{"formula": "thermal ALD of Mo on Mo(321) from MoO2Br2, then N2H4", "case": "doses: 10 Pa for 2 s then 100 Pa for 10 s, with 5 s purges", "xc": "a mean-field microkinetic model on optB88-vdW//rev-vdW-DF2 (worse than guessing on published processes)", "remark": "this model missed its lab check; every site acts as a step edge in the model; saturation is unsure, as dense layers rebuild the surface; no growth of Mo, with solid MoN favoured; that may be false, as this functional puts deposition too far uphill", "net Mo growth per cycle (100 °C) [atoms/nm²]": 0.00}